DFT results

When the (010) face of AlCu4Ti2W (space group P2_1/m, monoclinic) (8.4 Å thick film) is calculated with HISS, the calculated band gap is 0.00 eV. We ran PET-MAD-S 1.6 (machine-learned potential) on a Pt-on-Cu substitution (4-fold site) in Ba2Cu3MgSb4 (space group C222, orthorhombic) (1 out of 9) and found that its substitution energy is -0.59 eV. When a neutral Sb monovacancy in HfNi6Sb (space group P4/mmm, tetragonal) (supercell size: 32 atoms) is calculated with HLE17, the density of states within about 0.4 eV of the Fermi level is 0.555 states/eV per atom. We ran HSEsol on the (100) face of Al2GaN3 (space group C2/m, monoclinic) (18.5 Å thick film) and found that its electron affinity is 2.22 eV.